Simulation summary

1. a-InGaZnO4 model prepared by cooling at 3 K/ps, Ga atom (bonded to 5 O; 3.49 Å from the defect) at an O vacancy holding one H (charge -1; as H on metal; the missing O was bonded to 3 In; nearest metals In at 1.9 Å, In at 1.9 Å, In at 2.0 Å, Zn at 2.9 Å and Ga at 3.5 Å): HSE06 on r2SCAN geometries (remark: such values missed their lab check; a learned potential made the glass; metals trap two of the electrons, and in HSE06 such forms are almost never as stable as charge +1; includes a lasting rearrangement of the glass) quadrupole coupling C_Q of ⁷¹Ga -22.0 MHz
2. In-Ga-Zn oxide (amorphous, 2:2:1 metal atomic ratio), Ga atom (bonded to 4 O at 1.84 to 1.87 Å), defect-free, melt-quenched sample 4: LAK on r2SCAN geometries (remark: such values missed their lab check; a learned potential made the glass) quadrupole coupling C_Q of ⁷¹Ga -9.7 MHz
3. amorphous Ga-Zn oxide (Ga:Zn = 2:1), Ga atom (bonded to 5 O; 2.75 Å from the defect) at interstitial H (charge +1; as a hydroxyl; nearest metals Ga at 2.4 Å, Zn at 2.5 Å, Zn at 2.5 Å, Ga at 2.7 Å and Ga at 2.8 Å): HSE06 on r2SCAN geometries (remark: such values missed their lab check; a learned potential made the glass) quadrupole coupling C_Q of ⁷¹Ga -15.7 MHz
4. amorphous Ga2O3, Ga atom (bonded to 5 O at 1.85 to 2.02 Å) (the highest in coupling of 3 such), defect-free, melt-quenched sample 2: r²SCAN (remark: such values missed their lab check; a learned potential made the glass) quadrupole coupling C_Q of ⁷¹Ga -10.1 MHz, field-gradient asymmetry η 0.20